Calculated properties

NiSi2 (#225) (CaF2-type, under uniaxial tensile stress along [111]) was studied in RPBE, where its true stress σ at a tensile strain of 12.5% equals 13.7 GPa, its true stress σ at a tensile strain of 15% equals 14.9 GPa, its true stress σ at a tensile strain of 17.5% equals 16.6 GPa, its true stress σ at a tensile strain of 20% equals 18.0 GPa, its true stress σ at a tensile strain of 22.5% equals 19.5 GPa and its true stress σ at a tensile strain of 25% equals 21.0 GPa.
Within HSE06 ΔSCF on r²SCAN+rVV10 geometries, an Al atom (in C2H6Al; bonded to 2 C, and to 2 As of the surface) of the adsorbed product of the step AlMe3 → AlMe2* + Me* on clean GaAs(110) slab (adsorbed at an areal density of 0.74/nm²) (remark: its lab check passed, but had no case like this; its calibration, in a metal, may not carry over; the product may have lower forms) is found to have an Al 2p3/2 BE (vs. E_vac of the adsorbate-free surface, one-point calibration to experiment) of 77.96 eV.
Within LAK on r²SCAN geometries, an O atom (bonded to 3 Ga at 1.83 to 1.95 Å) in amorphous In-Ga-O with In:Ga = 1:5 (sample 4, generated by quenching, no defect introduced) (remark: such values missed their lab check; a learned potential made the glass) is found to have an oxygen-17 quadrupolar coupling C_Q of 5.10 MHz.
Within rev-vdW-DF2, CH3 on the (0001) surface of ruthenium precovered with 2.9 PF3 species per nm² (surface cell area 1.02 nm²) is found to have a q_Bader(ads) of -0.25 e, a work-function difference between the surface with and without the adsorbate of -0.22 eV and a highest-frequency harmonic mode of the adsorbate of 2812 cm^-1.
B on Ga's site next to In on Ga's site in wurtzite GaN (P63mc) (charge +1, spin 1/2, about C1 symmetry, nucleus: N with 4 Ga at 1.95 Å, 2.97 Å from the atom with the most spin) was studied in PBEsol on HSE06 geometries, where its isotropic hyperfine parameter A_iso of ¹⁴N equals 3.31 MHz, its dipolar hyperfine coupling T of ¹⁴N (A∥ = A_iso + 2T) equals 3.09 MHz, its ¹⁴N quadrupole coupling constant e²qQ/h equals 0.31 MHz and its net spin within the atom's Voronoi cell equals 0.058 electrons.
An O atom (bonded to 1 In and 2 Ga; 3.43 Å from the defect) at interstitial H (charge -1; as H on metal; nearest metals Ga at 1.8 Å, In at 2.0 Å, In at 2.1 Å, Ga at 3.0 Å and Ga at 3.6 Å) in amorphous In-Ga-O with In:Ga = 1:2 was studied in HSE06 on r²SCAN geometries (remark: such values missed their lab check; a learned potential made the glass; usually not the lowest form at this charge), where its oxygen-17 quadrupolar coupling C_Q equals 5.29 MHz.
Within DFT (r2SCAN), Ag on Ga's site in CuAu-I ordered InGaAs2 (P-4m2) (net spin 1 μB at charge -1 and 0 μB at charge -2) (remark: one charge would lose its carrier to a band; from an extrapolated curve; such barriers missed their lab check, and real ones can be far lower) is found to have a classical activation energy for electron capture at charge -1, from the CC diagram of 0.10 eV and an Eb,p (classical, CC diagram, q = -2 before capture) of 0.40 eV.
the reaction W((CH3)3CN)2(N(CH3)2)2* → W((CH3)3CN)(N(CH3)2)2* + (CH3)3CN* on Si-terminated tetragonal WSi2(112) was studied in harmonic transition-state theory on RPBE//rev-vdW-DF2, where its 200 °C forward rate constant, log10(k/s⁻¹) equals -10.6, its 300 °C forward rate constant, log10(k/s⁻¹) equals -6.5, its 400 °C forward rate constant, log10(k/s⁻¹) equals -3.7, its log10 of the reverse rate coefficient in s⁻¹ per surface site at 300 °C, for unit coverages of the reacting species equals -16.4 and its reactive sticking coefficient at 300 °C (log10) equals -30.5.